Computed values

RPBE ΔSCF on r2SCAN+rVV10 geometries run on adsorbate-free Co (0001) facet, Cl atom (bonded to 3 Co of the surface) of the adsorbed product of the step BCl3 → BCl2* + Cl*, coverage 1.19 × 10¹⁴ cm⁻² (remark: not checked against measurements; the product may have lower forms) finished: ΔBE(Cl 2p3/2) vs. Cl bonded to B in BCl3(g) (adsorbate-free surface work function Φ added) = -3.25 eV
ωB97M-V//r2SCAN+rVV10 run on β-ZrF4 (100) facet, ligand transfer F* + Ga(CH3)3 → CH3* + GaF(CH3)2, which hands CH3 to a top Zr atom (originally bonded to 6 F), in-plane supercell area: 1.54 nm2 (remark: r2SCAN+rVV10 missed its lab check on barriers; a higher saddle may lie on the way; a lower path may exist; a more strongly bound state lies off this path) finished: overall energy barrier, desorption included (largest energy rise from any state to any later state) = 2.01 eV
r2SCAN+rVV10 on rev-vdW-DF2 geometries run on hydroxyl-terminated α-Al2O3(0001) (bridging OH, 15.3 nm⁻²), ordered monolayer of the aminosilane C15H33NSi (O-H* + R-SiMe2(NMe2) → O-SiMe2R* + HNMe2, R = undec-10-enyl), coverage 3.41 molecules nm⁻², 2 per surface cell (remark: this kind of calculation missed its lab check; such changes were mostly too negative) finished: vacuum level shift ΔE_vac on coating, excluding band bending = 0.82 eV
harmonic transition-state theory on RPBE//rev-vdW-DF2 run on step AlI3* + CuCl* → AlClI3* + Cu* on θ-CuAl2(101) terminated by Al/Cu (remark: the path's real top is probably higher; only an estimate, as no saddle converged; further bonds break past the saddle) finished: log10 of the forward rate constant in s⁻¹ at 200 °C, per site at unit coverages = 5.4, log10 of the forward rate constant in s⁻¹ at 300 °C, per site at unit coverages = 6.5, log10 of the forward rate constant in s⁻¹ at 400 °C, per site at unit coverages = 7.3, log10 of the backward rate constant in site⁻¹ s⁻¹ at 300 °C and unit coverages = 10.6
HSE06 ΔSCF on r2SCAN+rVV10 geometries run on α-cristobalite SiO2(101) with 2.4 OSiMe3 and 2.4 OH per nm², Mo atom (in a molecule with no bond to the surface; bonded to 4 N) of intact adsorbed Mo(NtBu)2(NMe2)2, coverage 0.61 per nm² (remark: its lab check passed, but had no case like this; one of several forms of this termination; its calibration, in a metal, may not carry over; less sure for a transition metal in a compound) finished: Mo 3d5/2 BE (vs. E_vac of the adsorbate-free surface, one-point calibration to experiment) = 235.13 eV
rev-vdW-DF2 run on the reaction Si2Cl6* → SiCl2SiCl3* + Cl* on Si-terminated NiSi2(111) precovered with 15.6 Si per nm², 1.15 nm² cell finished: breaking Si-Cl bond distance at the TS = 2.17 Å, TS imaginary mode frequency with a frozen slab (absolute value) = 50 cm^-1, q_ads(TS), net Bader charge = -0.43 e, ΔE_ZPE‡ for the forward reaction = -0.03 eV
HSE06 run on regular Hf-O bond near the interface of HfO2-covered Si(001), 1.7 Å into the amorphous HfO2 from interface 1, the upper (001) face of Si against HfO2, total charge 0, reaction: among the atoms of Hf-O + HF, a step that breaks Si-O, O-Hf, O-H and Hf-F and forms Si-F, O-H and O-Hf (remark: one path at one site in one model; not checked against measurements) finished: E_IS relative to neutral site + HF(g) = -0.62 eV, ΔE_FS vs. neutral site + HF(g) = 0.83 eV
rev-vdW-DF2//r2SCAN+rVV10 run on bare HfO2(-111) slab of the monoclinic polymorph, reaction Sn(NMe2)4 → Sn(NMe2)3* + NMe2* (dissociative adsorption), 1.31 nm² simulation cell (remark: r2SCAN+rVV10 missed its lab check on barriers; a higher saddle may lie on the way; a lower path may exist; crowded by its periodic images; the saddle covers only a later part of the step) finished: E_a (relative to the adsorbed state) = 0.51 eV, ΔE‡ measured from the infinitely separated reactants = -2.27 eV, energetic span of the reaction path (largest rise from any state to a later one) = 0.51 eV
ωB97M-V//ωB97X-D3(BJ) run on reactant complex of the gas-phase protolysis Si(CH3)2(N(CH3)2)(OH) + H2O → Si(CH3)(N(CH3)2)(OH)2 + CH4, S = 0 (remark: not checked against measurements) finished: enthalpy relative to the separated reactants at 298 K = -31.9 kJ mol⁻¹
r2SCAN run on molybdenum nitride MoN (space group No. 62), interstitial phosphorus diffusion, at the highest saddle for diffusion within (100) from the kick-out minimum (P in the N site), P with 1 N nearest neighbours, displaced N host atoms finished: partial charge on phosphorus from Bader analysis = 0.51 e, P Bader volume = 9.5 Å^3
r2SCAN+rVV10 on rescaled rev-vdW-DF2 geometries run on subsurface interstitial H under the Ru(10-10) surface, the most weakly bound atom of an adsorbed layer of 10.1 H atoms/nm² (7 per cell), with the others left on the surface, most stable site 2.15 to 4.3 Å deep (remark: the same calculation in rev-vdW-DF2 missed its lab check on pure metals) finished: energy difference ΔE with respect to H at the surface adsorption site = 0.82 eV
ωB97X-D3(BJ) run on gaseous RuH(CH3O)Cl2(CO)2 finished: molecular dipole moment = 3.88 D
ωB97X-D3(BJ) run on pre-reaction complex of the gas-phase protolysis MoBr4 + HCOOH → Mo(HCOO)Br3 + HBr, spin multiplicity 3 finished: ΔS(298 K, 1 bar) relative to separated reactants = -146.5 J/(mol K), net Hirshfeld charge on the first reactant moiety = -0.15 e, α minus β electron population on the first reactant's atoms = 1.96
r2SCAN + T-matrix and Boltzmann transport run on wurtzite GaN, substitutional sodium on the gallium site (NaGa), charge state +1, 3 unpaired electrons, free-carrier scattering neglected, defect concentration 1 × 10²⁰ cm⁻³ (remark: this method missed its lab check on dopants that give free carriers; leaves out scattering by the defect's spin or reorientation; the change in the bonds probably reaches beyond the atoms calculated; sensitive to a small gap between the defect's levels) finished: mean rate of pure mass-difference scattering of phonons by defects at 1 THz = 0.020 ns⁻¹, mean rate of pure mass-difference scattering of phonons by defects at 1.5 THz = 0.097 ns⁻¹, mean rate of pure mass-difference scattering of phonons by defects at 2 THz = 0.30 ns⁻¹, mean rate of pure mass-difference scattering of phonons by defects at 3 THz = 1.5 ns⁻¹, mean rate of pure mass-difference scattering of phonons by defects at 4 THz = 5.1 ns⁻¹, mean rate of pure mass-difference scattering of phonons by defects at 6 THz = 38 ns⁻¹
r2SCAN ΔSCF run on amorphous In-Ga-Zn oxide (In:Ga:Zn = 1:2:1), In atom (with a share of the trapped electrons; neighbours O at 2.08, 2.19, 2.31 and 2.38 Å; nearest metal Ga at 2.71 Å; 3.11 Å from the defect) at an O vacancy holding one H (charge -1; as H on metal; the missing O was bonded to 1 In and 2 Ga; nearest metals Ga at 1.9 Å, In at 2.0 Å, Ga at 2.5 Å, Zn at 2.7 Å and In at 3.1 Å) (remark: not checked against measurements; a learned potential made the glass; metals trap two of the electrons, and in HSE06 such forms are almost never as stable as charge +1; includes a lasting rearrangement of the glass; without the cell's charged background, about 0.2 eV higher per unit of positive charge) finished: In 3d core-level binding energy shift relative to the In average in the defect-free film = -0.30 eV
PBEsol ΔSCF on r2SCAN geometries run on zinc-blende CdTe, substitutional antimony on the cadmium site (SbCd), charge +1, atom: Cd with 4 Te at 2.82 to 2.89 Å, 4.7 Å from the defect (remark: such values missed their lab check, which had only other elements) finished: ΔE_B(Cd 3d) relative to the perfect crystal = 0.27 eV
PBEsol run on the B20 CoSi(001) / 7 atomic planes of Ta-terminated rock-salt TaN(111) / B20 CoSi(001) junction, listed from the bottom up, matched at 5:12:5 surface cells, strained by up to 2.7%, each crystal's close-packed rows turned from the last one's by 7° then 7° (remark: the same calculation in r2SCAN missed its lab check; an idealized interface) finished: W_adh (lower CoSi/TaN interface) = 4.61 J/m2
r2SCAN run on orthorhombic YF3 (space group Pnma), interstitial Ar (remark: this charge state isn't settled) finished: Bader charge of the Ar atom in charge state +2 = 0.03 e
HSE06 (partly with r2SCAN force constants) + T-matrix and Boltzmann transport run on zinc-blende InP, nitrogen interstitial (N_i), charge state q = 0, spin S = 1/2, defect density 1×10²⁰ cm⁻³ (remark: the same calculation in r2SCAN missed its lab check; leaves out scattering by the defect's spin or reorientation; from a small supercell, whose images affect the defect strongly; rough, as an atom is too loosely held to be harmonic) finished: κ_L (300 K, massless defect, IFC perturbation only) = 27.5 W/(m·K)
optB86b-vdW on r2SCAN geometries run on titanium aluminum nitride Ti2AlN (space group No. 194), substitutional rhenium on the aluminum site (ReAl) (remark: not checked against measurements) finished: defect formation energy of dissolved Re, chemical potentials fixed by bulk Re and bulk Al = 1.18 eV
ωB97M-V/SMD//B3LYP-D4 run on the third transition state in the aqueous cleavage of the Si-Si bond of SiHF-Si on an edge of a ten-atom cage cut from silicon and capped with H, as on a (100) face (a cluster model of silicon) by OH⁻ with N(CH3)4⁺, 3 further explicit waters, etchant at 1 mol/L, its parts already together, associative path; at this point: H transfer finished: IAO atomic charge at the Si centre = 1.28 e, IAO partial charge of the leaving silicon atom = -0.21 e
LAK on r2SCAN geometries run on glassy Ga2O3, O atom (bonded to 4 Ga at 1.92 to 2.07 Å), melt-quench model no. 6, without defects (remark: such values missed their lab check; a learned potential made the glass) finished: C_Q(¹⁷O) = 2.45 MHz
ωB97M-V/SMD//B3LYP-D4 run on the first transition state in the aqueous cleavage of the In-O bond of [In(OH)3-OSi(OH)3]⁻ (a cluster model of a silicate of In) by HF, 3 further explicit waters, etchant at 1 mol/L, a path on which the metal first binds the new group; at this point: In-F forms finished: In-O Wiberg bond order (bond to the leaving group) = 0.41
PW6B95-D3(BJ)//ωB97X-D3(BJ) run on product complex of the gas-phase ligand exchange Rh(acac)(cod) + SiCl4 → Rh(cod)Cl + SiCl3OC(CH3)(CHC(CH3)(O)), singlet; acac: acetylacetonate, cod: 1,5-cyclooctadiene (remark: not checked against measurements) finished: enthalpy relative to the separated reactants at 298 K = -51.1 kJ mol⁻¹